Computed values

Within r2SCAN+rVV10, I41/amd TiO2 (anatase) as a freestanding (112) slab 6 cation layers thick (1 added O (peroxo) per side per 29 Å² cell) (remark: not checked against measurements; these methods wrongly put other TiO2 phases below rutile) is found to have an energy with respect to bulk rutile (P42/mnm) and gas-phase O2 at 0 K of 404.6 meV per cation and an E_rel of the parent bulk (ref. bulk rutile, P42/mnm) of -4.3 meV per cation.